We ran DFT-LDA on a monolayer of NbOI2-type TaOFCl (Cl and F on alternate bridges, with the metals paired across Cl) (relaxed from a polar start) (remark: the same calculation in r2SCAN+rVV10 missed its lab check; it has no polar well) and found that its polar displacement of the metals along the metal-oxygen chain axis is 0.000 Å.